Relaxed structures from a DFT study of In on Si's site at the Si core of the Frank partial of vacancy type in SiC (P63mc)

They can include metastable forms and reference structures, such as a clean host or a free molecule. Learned potentials proposed many of the starting structures, and made any amorphous part.

The defect in the dipole's cell (C360InSi359, charge +1), relaxed in r2SCAN:
720
Lattice="15.9459 -19.0004 0.0069 16.0182 19.0004 0.1043 0 0 12.3107" pbc="T T T"
C 17.713 -11.62 0.037
C 15.939 -9.067 0.034
C 14.209 -6.491 0.035
Si 5.335 2.976 0.029
C 5.355 4.902 0.043
Si 21.258 -10.876 0.061
C 21.251 -8.997 0.062
Si 19.474 -8.429 0.056
Si 24.792 -8.057 0.07
C 19.482 -6.546 0.07
Si 15.994 -5.931 0.058
Si 21.238 -5.866 0.076
C 16.047 -4.062 0.086
C 21.249 -4.002 0.093
Si 12.583 -3.356 0.068
Si 17.81 -3.438 0.099
C 17.892 -1.566 0.135
C 12.736 -1.529 0.14
Si 16.158 -0.939 0.135
Si 21.374 -0.914 0.146
C 8.962 2.833 0.113
C 14.29 3.401 0.136
C 19.489 3.422 0.146
Si 10.733 3.736 0.129
Si 21.245 3.993 0.142
Si 16.033 4.054 0.135
C 10.679 5.587 0.106
Si 7.105 5.75 0.078
C 16.007 5.925 0.114
C 21.27 5.855 0.105
Si 12.457 6.368 0.109
Si 17.769 6.572 0.11
C 7.121 7.647 0.072
C 12.466 8.241 0.093
C 17.769 8.465 0.09
Si 10.66 8.676 0.086
Si 15.992 9.077 0.09
C 10.661 10.55 0.069
Si 11.041 -0.901 0.168
C 11.054 0.892 0.203
C 16.133 0.926 0.163
Si 14.401 1.543 0.162
Si 19.545 1.551 0.209
C 21.278 0.916 0.298
Si 9.252 0.999 0.275
C 8.039 -3.353 1.339
Si 7.994 -5.252 1.431
C 25.257 0.471 1.353
C 16.755 -16.737 1.521
C 13.224 -14.014 1.521
Si 15.018 -13.47 1.539
C 9.725 -11.09 1.519
Si 13.282 -10.816 1.543
C 7.948 -8.387 1.493
Si 11.522 -8.155 1.53
C 11.539 -6.276 1.535
C 6.181 -5.666 1.481
C 2.638 -2.887 1.475
Si 4.459 -2.295 1.462
Si 24.246 -1.113 1.542
C 4.409 -0.327 1.512
Si 0.735 0.333 1.491
Si 27.18 0.615 1.497
Si 2.615 2.906 1.538
C 18.597 -14.18 1.563
Si 20.377 -13.486 1.586
C 15.038 -11.556 1.557
C 20.391 -11.574 1.596
Si 18.598 -10.98 1.582
C 18.598 -9.088 1.59
C 13.271 -8.928 1.552
C 23.92 -8.762 1.611
Si 16.831 -8.451 1.58
Si 22.117 -8.307 1.605
C 16.851 -6.565 1.596
C 22.111 -6.446 1.615
Si 18.617 -5.935 1.611
Si 13.358 -5.842 1.573
Si 23.858 -5.72 1.607
C 18.653 -4.064 1.634
C 13.423 -3.993 1.607
C 23.801 -3.906 1.621
Si 15.207 -3.424 1.628
Si 20.403 -3.405 1.64
Si 9.858 -3.054 1.556
Si 25.46 -3.023 1.601
C 30.864 -0.298 1.573
Si 6.136 0.41 1.573
C 6.288 2.354 1.566
C 27.346 2.58 1.594
Si 29.172 3.054 1.603
Si 8.024 3.308 1.64
Si 23.871 3.805 1.581
C 8.015 5.204 1.625
C 23.925 5.653 1.592
Si 25.744 6.014 1.61
Si 9.773 6.091 1.64
Si 15.125 6.532 1.649
Si 20.412 6.511 1.641
C 9.793 7.967 1.627
Si 7.979 8.37 1.614
C 15.124 8.415 1.632
C 20.416 8.395 1.621
Si 23.99 8.723 1.606
Si 13.33 8.935 1.628
Si 18.656 9.08 1.625
C 13.325 10.828 1.613
C 18.648 10.982 1.611
Si 11.516 11.291 1.608
Si 22.207 11.416 1.603
Si 16.861 11.633 1.61
C 11.504 13.193 1.598
C 16.851 13.557 1.596
Si 13.237 14.08 1.612
Si 18.643 14.18 1.592
Si 14.971 16.735 1.601
C 29.211 -3.018 1.736
C 15.306 -1.56 1.67
C 20.503 -1.544 1.678
C 10.018 -1.219 1.724
Si 13.588 -0.928 1.68
Si 18.749 -0.938 1.68
C 13.577 0.915 1.704
C 18.7 0.927 1.735
Si 11.842 1.491 1.729
Si 16.967 1.56 1.705
C 11.671 3.302 1.674
C 16.893 3.436 1.677
C 22.086 3.364 1.686
Si 13.411 3.982 1.671
Si 18.641 4.056 1.679
C 13.366 5.829 1.651
C 18.637 5.932 1.652
C 8.82 -0.167 1.857
Si 22.169 1.517 1.877
C 7.451 -0.675 2.172
Si 7.22 -2.538 2.823
Si 24.473 1.279 2.838
C 14.022 -16.679 3.035
Si 8.856 -7.862 3.029
C 8.855 -5.967 2.993
Si 5.328 -4.941 3.018
C 5.373 -2.967 2.988
C 1.677 -0.312 3.033
Si 15.841 -16.084 3.058
C 15.898 -14.159 3.079
Si 17.689 -13.536 3.1
Si 12.37 -13.285 3.061
C 17.71 -11.624 3.115
C 12.379 -11.374 3.078
Si 15.935 -10.959 3.102
Si 21.258 -10.876 3.14
Si 10.633 -10.569 3.061
C 15.938 -9.068 3.113
C 21.251 -8.996 3.141
C 10.606 -8.68 3.063
Si 14.183 -8.366 3.098
Si 19.473 -8.429 3.134
Si 24.8 -8.047 3.147
C 14.209 -6.491 3.113
C 19.482 -6.546 3.149
C 24.799 -6.181 3.144
Si 15.994 -5.931 3.136
Si 10.684 -5.595 3.069
Si 26.528 -5.281 3.137
C 10.744 -3.731 3.099
Si 12.583 -3.356 3.146
C 26.49 -3.359 3.132
Si 22.978 -3.32 3.148
Si 28.179 -2.373 3.129
C 23.16 -1.421 3.114
C 28.053 -0.253 3.051
Si 3.477 0.337 3.055
Si 29.932 0.359 3.102
C 3.545 2.264 3.078
Si 5.336 2.976 3.107
C 24.688 3.101 3.101
Si 26.53 3.352 3.132
C 5.356 4.901 3.121
Si 23.068 6.332 3.141
C 23.073 8.207 3.144
C 10.663 10.549 3.148
C 21.309 10.853 3.145
Si 19.544 11.592 3.146
C 14.165 13.46 3.148
C 19.544 13.521 3.132
Si 15.935 14.184 3.137
C 15.934 16.118 3.135
Si 17.728 16.753 3.129
Si 21.237 -5.865 3.156
C 16.046 -4.062 3.164
C 21.243 -4.001 3.178
Si 17.809 -3.438 3.177
C 17.892 -1.565 3.213
C 12.736 -1.529 3.218
Si 11.041 -0.901 3.245
Si 16.158 -0.939 3.213
Si 21.369 -0.912 3.224
C 16.133 0.926 3.241
Si 14.401 1.543 3.24
C 8.963 2.833 3.19
C 14.29 3.401 3.213
C 19.488 3.423 3.223
Si 10.733 3.736 3.206
Si 21.245 3.993 3.22
Si 16.033 4.054 3.212
C 26.589 5.268 3.151
C 10.679 5.587 3.184
Si 7.105 5.75 3.157
C 16.007 5.925 3.192
C 21.27 5.855 3.183
Si 12.457 6.367 3.186
Si 17.769 6.571 3.188
C 7.12 7.647 3.151
C 12.466 8.24 3.171
C 17.77 8.463 3.168
Si 10.659 8.675 3.164
Si 21.32 8.958 3.156
Si 15.994 9.074 3.168
C 15.983 10.972 3.152
Si 14.182 11.539 3.153
C 11.055 0.892 3.281
Si 19.544 1.552 3.286
C 21.276 0.918 3.375
Si 9.253 0.999 3.352
C 8.04 -3.353 4.416
C 25.255 0.464 4.43
Si 7.995 -5.252 4.509
Si 4.464 -2.294 4.542
C 16.752 -16.741 4.598
C 18.595 -14.182 4.64
C 13.22 -14.028 4.598
Si 15.014 -13.478 4.617
C 15.036 -11.562 4.635
C 9.725 -11.091 4.597
Si 13.281 -10.818 4.621
C 13.271 -8.929 4.63
C 7.948 -8.387 4.57
Si 11.522 -8.155 4.607
C 11.539 -6.276 4.612
C 6.182 -5.666 4.559
Si 9.859 -3.054 4.633
C 2.647 -2.888 4.556
Si 24.236 -1.108 4.618
C 4.411 -0.327 4.59
Si 0.741 0.332 4.569
Si 27.179 0.533 4.567
C 6.288 2.354 4.644
Si 2.614 2.905 4.615
Si 20.376 -13.487 4.664
C 20.39 -11.574 4.673
Si 18.597 -10.982 4.659
C 18.597 -9.089 4.668
C 23.924 -8.755 4.686
Si 16.831 -8.451 4.658
Si 22.12 -8.304 4.682
C 16.851 -6.566 4.674
C 22.12 -6.439 4.691
Si 18.616 -5.934 4.689
Si 13.357 -5.842 4.651
Si 23.87 -5.713 4.682
C 18.651 -4.063 4.714
C 13.423 -3.993 4.684
C 23.843 -3.894 4.68
Si 15.206 -3.424 4.705
Si 20.4 -3.403 4.72
Si 25.502 -2.986 4.671
C 29.11 -2.944 4.685
C 15.306 -1.559 4.748
C 30.87 -0.304 4.654
Si 6.138 0.411 4.651
C 27.35 2.533 4.657
Si 29.167 3.034 4.678
Si 8.024 3.308 4.718
Si 23.869 3.804 4.658
Si 13.411 3.982 4.749
C 8.016 5.204 4.703
C 23.924 5.652 4.67
C 13.366 5.829 4.728
C 18.637 5.932 4.73
Si 25.743 6.012 4.688
Si 9.773 6.091 4.718
Si 15.125 6.532 4.727
Si 20.411 6.511 4.719
C 9.793 7.967 4.705
Si 7.98 8.373 4.69
C 15.123 8.415 4.71
C 20.417 8.395 4.699
Si 23.99 8.723 4.684
Si 13.328 8.932 4.707
Si 18.656 9.08 4.703
C 13.321 10.825 4.692
C 18.649 10.981 4.689
Si 11.513 11.29 4.685
Si 22.208 11.415 4.681
Si 16.863 11.632 4.688
C 11.5 13.2 4.675
C 16.857 13.555 4.676
Si 13.225 14.076 4.671
Si 18.648 14.179 4.671
Si 14.966 16.749 4.658
C 20.501 -1.543 4.757
C 10.019 -1.219 4.802
Si 13.588 -0.927 4.758
Si 18.748 -0.936 4.758
C 13.577 0.915 4.782
C 18.7 0.928 4.813
Si 11.842 1.491 4.807
Si 16.967 1.561 4.783
C 11.671 3.302 4.752
C 16.893 3.436 4.755
C 22.085 3.364 4.764
Si 18.64 4.056 4.757
C 8.821 -0.166 4.934
Si 22.169 1.517 4.953
C 7.453 -0.675 5.25
Si 7.223 -2.538 5.901
Si 24.476 1.276 5.915
C 14.02 -16.685 6.113
Si 15.84 -16.087 6.136
Si 12.369 -13.291 6.137
Si 10.633 -10.568 6.138
C 10.607 -8.679 6.141
Si 8.856 -7.862 6.107
C 8.855 -5.967 6.071
Si 10.684 -5.595 6.147
Si 5.331 -4.941 6.096
C 5.378 -2.966 6.066
C 1.677 -0.314 6.111
C 28.048 -0.267 6.137
Si 3.478 0.336 6.133
C 15.896 -14.162 6.156
Si 17.687 -13.538 6.177
C 17.709 -11.626 6.192
C 12.378 -11.378 6.155
Si 15.934 -10.961 6.179
Si 21.258 -10.875 6.216
C 15.938 -9.069 6.19
C 21.252 -8.995 6.217
Si 14.183 -8.367 6.175
Si 19.474 -8.428 6.211
Si 24.8 -8.044 6.225
C 14.208 -6.491 6.19
C 19.485 -6.545 6.225
C 24.802 -6.177 6.221
Si 15.993 -5.93 6.213
Si 21.241 -5.864 6.231
Si 26.526 -5.275 6.219
C 16.044 -4.061 6.242
C 21.256 -4 6.248
C 10.744 -3.731 6.177
Si 12.583 -3.356 6.224
Si 22.997 -3.318 6.217
C 26.491 -3.348 6.213
Si 28.157 -2.346 6.193
C 23.164 -1.421 6.19
Si 29.934 0.355 6.185
C 3.544 2.264 6.155
Si 5.335 2.976 6.184
C 24.688 3.098 6.177
Si 26.532 3.331 6.202
C 5.355 4.901 6.198
C 26.59 5.256 6.223
Si 7.105 5.751 6.234
Si 23.067 6.332 6.218
C 7.121 7.648 6.228
C 12.465 8.239 6.248
C 23.072 8.208 6.221
C 17.769 8.464 6.246
Si 10.659 8.675 6.241
Si 21.32 8.958 6.233
Si 15.992 9.075 6.245
C 10.663 10.551 6.225
C 21.31 10.853 6.222
C 15.979 10.976 6.229
Si 14.177 11.543 6.225
Si 19.546 11.592 6.224
C 14.156 13.481 6.21
C 19.548 13.52 6.21
Si 15.934 14.183 6.209
C 15.909 16.116 6.197
Si 17.722 16.752 6.199
Si 17.806 -3.437 6.254
C 17.89 -1.565 6.291
C 12.737 -1.529 6.296
Si 11.041 -0.901 6.323
Si 16.157 -0.938 6.291
Si 21.37 -0.913 6.302
C 16.132 0.927 6.319
Si 14.401 1.544 6.318
C 8.963 2.832 6.268
C 14.29 3.401 6.291
C 19.488 3.423 6.301
Si 10.733 3.735 6.284
Si 21.244 3.993 6.298
Si 16.033 4.054 6.29
C 10.678 5.587 6.262
C 16.007 5.925 6.269
C 21.269 5.855 6.26
Si 12.456 6.366 6.264
Si 17.769 6.571 6.266
C 11.055 0.892 6.359
Si 9.253 0.999 6.43
Si 19.545 1.552 6.364
C 21.279 0.918 6.452
C 8.04 -3.353 7.495
C 25.255 0.464 7.509
C 7.948 -8.387 7.648
C 6.182 -5.666 7.637
Si 7.995 -5.252 7.587
C 2.647 -2.888 7.625
Si 4.465 -2.294 7.615
Si 0.741 0.332 7.648
C 16.752 -16.741 7.676
C 18.595 -14.182 7.718
C 13.22 -14.027 7.675
Si 15.014 -13.477 7.695
Si 20.376 -13.486 7.741
C 15.036 -11.562 7.713
C 20.39 -11.574 7.75
C 9.724 -11.09 7.672
Si 18.597 -10.982 7.736
Si 13.281 -10.818 7.697
C 18.598 -9.089 7.744
C 13.271 -8.929 7.707
Si 16.831 -8.451 7.734
Si 11.522 -8.155 7.685
C 11.538 -6.276 7.69
Si 13.357 -5.842 7.728
Si 9.859 -3.054 7.712
C 29.11 -2.942 7.711
Si 24.236 -1.107 7.699
C 4.411 -0.327 7.668
C 30.87 -0.304 7.732
Si 6.138 0.411 7.73
Si 27.179 0.533 7.654
C 6.288 2.354 7.721
C 27.351 2.534 7.733
Si 2.615 2.905 7.693
Si 23.869 3.805 7.734
C 23.924 5.653 7.745
C 16.857 13.555 7.747
Si 13.225 14.076 7.744
Si 18.648 14.179 7.745
Si 14.967 16.749 7.733
C 23.924 -8.755 7.763
Si 22.12 -8.303 7.759
C 16.851 -6.566 7.75
C 22.12 -6.439 7.768
Si 18.616 -5.934 7.765
Si 23.87 -5.713 7.762
C 18.651 -4.063 7.786
C 13.422 -3.993 7.763
C 23.843 -3.894 7.755
Si 15.206 -3.424 7.783
Si 20.4 -3.403 7.79
Si 25.502 -2.985 7.759
C 15.306 -1.559 7.826
C 20.502 -1.543 7.833
Si 13.588 -0.928 7.835
Si 18.748 -0.936 7.835
Si 29.167 3.035 7.757
Si 8.024 3.308 7.795
C 11.671 3.302 7.83
C 16.893 3.436 7.832
C 22.085 3.364 7.841
Si 13.411 3.982 7.827
Si 18.641 4.056 7.835
C 8.016 5.204 7.78
C 13.366 5.829 7.806
C 18.637 5.932 7.808
Si 25.743 6.014 7.76
Si 9.773 6.091 7.795
Si 15.125 6.532 7.805
Si 20.411 6.511 7.796
C 9.793 7.968 7.782
Si 7.98 8.373 7.767
C 15.123 8.415 7.787
C 20.417 8.395 7.776
Si 23.99 8.723 7.761
Si 13.328 8.933 7.783
Si 18.656 9.08 7.781
C 13.321 10.825 7.764
C 18.649 10.981 7.765
Si 11.513 11.29 7.762
Si 22.208 11.416 7.759
Si 16.863 11.632 7.764
C 11.5 13.201 7.75
C 10.018 -1.219 7.879
C 13.577 0.915 7.86
C 18.701 0.928 7.891
Si 11.842 1.491 7.885
Si 16.967 1.561 7.861
C 8.82 -0.167 8.012
Si 22.17 1.518 8.032
C 7.452 -0.675 8.327
Si 7.221 -2.538 8.978
Si 24.478 1.282 8.993
C 8.855 -5.967 9.149
C 5.373 -2.966 9.144
C 14.022 -16.678 9.191
Si 15.842 -16.084 9.215
C 15.898 -14.159 9.234
Si 12.37 -13.284 9.213
C 12.379 -11.373 9.232
Si 10.633 -10.568 9.215
C 10.606 -8.679 9.218
Si 8.856 -7.862 9.185
Si 10.684 -5.595 9.225
Si 5.329 -4.94 9.173
C 1.678 -0.312 9.188
C 28.052 -0.252 9.22
Si 3.477 0.337 9.21
C 3.546 2.264 9.233
Si 17.689 -13.536 9.255
C 17.71 -11.624 9.27
Si 15.935 -10.959 9.256
Si 21.258 -10.876 9.293
C 15.938 -9.068 9.266
C 21.251 -8.996 9.293
Si 14.183 -8.366 9.252
Si 19.474 -8.429 9.287
Si 24.8 -8.047 9.303
C 14.209 -6.491 9.267
C 19.483 -6.546 9.301
C 24.8 -6.181 9.299
Si 15.994 -5.931 9.29
Si 21.237 -5.865 9.307
Si 26.528 -5.28 9.301
C 16.046 -4.062 9.319
C 21.243 -4.001 9.318
C 10.744 -3.731 9.255
Si 12.583 -3.356 9.302
Si 17.809 -3.438 9.331
C 26.491 -3.358 9.295
Si 22.979 -3.319 9.285
Si 28.179 -2.37 9.259
C 23.162 -1.42 9.267
Si 29.932 0.359 9.266
C 8.962 2.833 9.346
Si 5.336 2.976 9.262
C 24.689 3.104 9.252
Si 26.53 3.356 9.27
C 5.356 4.901 9.275
C 26.588 5.272 9.294
C 10.679 5.587 9.339
Si 7.105 5.751 9.311
C 16.007 5.925 9.347
C 21.27 5.855 9.338
Si 23.068 6.333 9.295
Si 12.457 6.367 9.342
Si 17.769 6.571 9.343
C 7.12 7.647 9.304
C 12.466 8.24 9.326
C 23.073 8.208 9.299
C 17.77 8.463 9.323
Si 10.659 8.675 9.319
Si 21.32 8.959 9.311
Si 15.993 9.074 9.323
C 10.663 10.55 9.302
C 21.309 10.853 9.3
C 15.983 10.973 9.306
Si 14.182 11.54 9.297
Si 19.544 11.592 9.302
C 14.165 13.461 9.273
C 19.544 13.521 9.287
Si 15.935 14.184 9.282
C 15.934 16.119 9.259
Si 17.728 16.753 9.27
C 17.892 -1.565 9.369
C 12.736 -1.529 9.374
Si 11.041 -0.901 9.401
Si 16.158 -0.939 9.368
Si 21.371 -0.912 9.38
C 11.054 0.892 9.436
C 16.133 0.926 9.397
Si 14.401 1.543 9.395
Si 19.545 1.552 9.442
C 14.29 3.401 9.369
C 19.489 3.423 9.379
Si 10.733 3.736 9.362
Si 21.245 3.993 9.375
Si 16.033 4.054 9.368
C 21.279 0.918 9.531
Si 9.252 0.999 9.508
C 8.039 -3.353 10.572
C 25.259 0.474 10.585
C 7.948 -8.387 10.726
C 6.181 -5.666 10.714
Si 7.994 -5.252 10.665
C 29.211 -3.013 10.662
C 2.638 -2.887 10.707
Si 4.459 -2.295 10.696
C 4.409 -0.327 10.746
Si 0.737 0.333 10.726
Si 27.185 0.617 10.72
C 16.755 -16.737 10.754
C 18.597 -14.18 10.795
C 13.224 -14.013 10.751
Si 15.018 -13.469 10.772
Si 20.377 -13.486 10.818
C 15.038 -11.556 10.79
C 20.391 -11.574 10.827
C 9.725 -11.09 10.751
Si 18.598 -10.98 10.813
Si 13.282 -10.816 10.775
C 18.598 -9.088 10.821
C 13.271 -8.927 10.785
C 23.92 -8.762 10.838
Si 16.831 -8.451 10.812
Si 22.117 -8.307 10.836
Si 11.522 -8.155 10.763
C 16.851 -6.565 10.828
C 22.111 -6.445 10.844
C 11.539 -6.275 10.768
Si 18.617 -5.935 10.843
Si 13.358 -5.842 10.806
Si 23.859 -5.72 10.837
C 13.423 -3.993 10.84
C 23.802 -3.906 10.816
Si 9.858 -3.054 10.789
Si 25.462 -3.023 10.831
Si 24.248 -1.111 10.774
C 30.867 -0.299 10.811
Si 6.136 0.411 10.808
C 6.288 2.354 10.799
C 27.347 2.586 10.792
Si 2.616 2.906 10.77
Si 29.172 3.056 10.832
Si 23.871 3.806 10.813
C 23.925 5.654 10.824
Si 25.744 6.015 10.839
Si 7.979 8.37 10.844
Si 23.99 8.723 10.839
C 13.324 10.828 10.843
C 18.648 10.982 10.844
Si 11.516 11.291 10.838
Si 22.207 11.416 10.836
Si 16.861 11.634 10.842
C 11.504 13.195 10.827
C 16.851 13.557 10.827
Si 13.236 14.083 10.804
Si 18.643 14.18 10.824
Si 14.971 16.736 10.79
C 18.653 -4.064 10.866
Si 15.207 -3.424 10.861
Si 20.403 -3.405 10.87
C 15.306 -1.56 10.903
C 20.504 -1.544 10.911
Si 13.588 -0.928 10.913
Si 18.75 -0.937 10.913
C 13.577 0.915 10.938
Si 16.968 1.56 10.939
Si 8.024 3.308 10.873
C 11.671 3.302 10.907
C 16.893 3.436 10.91
C 22.086 3.364 10.919
Si 13.411 3.982 10.904
Si 18.641 4.056 10.913
C 8.015 5.204 10.858
C 13.366 5.829 10.884
C 18.637 5.932 10.886
Si 9.773 6.091 10.873
Si 15.125 6.532 10.883
Si 20.412 6.511 10.874
C 9.793 7.967 10.86
C 15.124 8.415 10.865
C 20.416 8.396 10.854
Si 13.33 8.936 10.862
Si 18.656 9.08 10.858
C 10.018 -1.219 10.957
C 18.701 0.927 10.968
Si 11.842 1.491 10.963
C 8.82 -0.166 11.09
Si 22.17 1.518 11.111
C 7.451 -0.675 11.405
Si 7.22 -2.538 12.056
Si 24.476 1.28 12.071
C 8.854 -5.967 12.226
C 5.372 -2.967 12.221
C 14.043 -16.639 12.268
Si 15.851 -16.065 12.292
C 15.906 -14.146 12.312
Si 17.693 -13.53 12.333
Si 12.371 -13.282 12.292
C 12.38 -11.372 12.31
Si 15.937 -10.957 12.334
Si 10.633 -10.568 12.294
C 10.606 -8.679 12.296
Si 14.184 -8.366 12.33
Si 8.856 -7.862 12.262
Si 10.684 -5.595 12.302
Si 5.327 -4.941 12.251
C 10.744 -3.731 12.333
C 23.166 -1.423 12.345
C 1.675 -0.313 12.266
C 28.064 0.024 12.281
Si 3.475 0.336 12.288
Si 29.937 0.419 12.336
C 3.545 2.264 12.311
C 24.69 3.103 12.332
C 24.78 -6.203 12.377
Si 26.499 -5.311 12.375
C 26.308 -3.48 12.372
Si 22.989 -3.323 12.372
In 28.092 -2.208 12.353
Si 26.531 3.355 12.356
C 26.59 5.27 12.378
Si 23.068 6.332 12.373
C 23.073 8.208 12.377
Si 21.32 8.959 12.389
C 21.308 10.853 12.378
C 15.979 10.978 12.384
Si 14.176 11.552 12.38
Si 19.543 11.592 12.379
C 14.154 13.486 12.365
C 19.543 13.521 12.365
Si 15.927 14.187 12.364
C 15.906 16.117 12.353
Si 17.713 16.753 12.355
